Computed values

La4S2TeSeH4 (C2/m, no. 12)
functional: optPBE-vdW
ΔHf: -1.60 eV atom⁻¹

MgZr2C (R-3m)
functional: r2SCAN
ΔHf: -0.60 eV atom⁻¹

RhYH6 (R-3m, no. 166)
functional: RPA@r2SCAN
remark: doubtful: it includes the strain energy of another functional's geometry
ΔHf: -0.36 eV atom⁻¹

Al2Ga4N5Sb (P3m1, no. 156)
functional: PET-OMat-S (machine-learned potential)
ΔHf: -0.48 eV atom⁻¹

PdSrSb (P63/mmc, no. 194)
functional: r2SCAN
ΔHf: -1.01 eV atom⁻¹

Li2H4O2BrI (Pmm2, no. 25)
functional: r2SCAN+D3(BJ)
ΔHf: -1.36 eV atom⁻¹

L12 Ni3Au
functional: RPA@PBEsol
remark: doubtful: it includes the strain energy of another functional's geometry
ΔHf: 0.05 eV atom⁻¹

ordered Sn0.375Si0.125Ge0.5 (R3m, no. 160)
functional: optB88-vdW
ΔHf: 0.12 eV atom⁻¹

Cd4ZnBeSe6 (Cm, no. 8)
functional: r2SCAN
ΔHf: -0.79 eV atom⁻¹

Ga3AlAsBi3 (Pmm2, no. 25)
functional: PBEsol
ΔHf: -0.01 eV atom⁻¹

As4Se3 (R-3m, no. 166)
functional: vdW-DF3-opt1
ΔHf: -0.09 eV atom⁻¹

Al4ScP5 (I-4, no. 82)
functional: LDA
remark: doubtful: it includes the strain energy of another functional's geometry
ΔHf: -0.63 eV atom⁻¹

FeLaBa2O6 (Fm-3m, no. 225)
functional: PBEsol
remark: not the ground state
ΔHf: -2.50 eV atom⁻¹

KSe4S4 (I-4, no. 82)
functional: LDA
remark: doubtful: it includes the strain energy of another functional's geometry
ΔHf: -0.09 eV atom⁻¹

ordered CoAlSn0.5Si0.5 (Imma, no. 74)
functional: HSE06
ΔHf: -0.23 eV atom⁻¹

LaInRb2S4 (P2/m, no. 10)
functional: LDA
remark: doubtful: it includes the strain energy of another functional's geometry
ΔHf: -1.44 eV atom⁻¹